Simulation summary

* silicon (100) surface in the 2×1 reconstruction with one hydrogen atom at each end of every dimer, etch step (*Si)2(*SiH)Si(CH3) + HF(g) → (*Si)2SiF(CH3) + *SiH2 (HF breaking the Si-Si dimer bond), 1.18 nm² cell: transition-state theory on rev-vdW-DF2//r²SCAN+rVV10 (remark: r2SCAN+rVV10 missed its lab check on barriers) log10 of the forward rate per vacant site (s⁻¹) from the gas at a reactant partial pressure of 1 Torr and 25 °C -17.2, log10 of the forward rate per vacant site (s⁻¹) from the gas at a reactant partial pressure of 1 Torr and 250 °C -8.6, log10 of the forward rate per vacant site (s⁻¹) from the gas at a reactant partial pressure of 1 Torr and 600 °C -3.8, common logarithm of the rate coefficient in s⁻¹ for crossing the barrier from the adsorbed state at 25 °C -10.6